Computed values

Pb$_2$Ti$_3$O$_8$ [C2/m, No. 12] was studied in r2SCAN, of the electrons alone, at long wavelengths, where its double refraction equals 0.160 and its optical index n equals 2.363.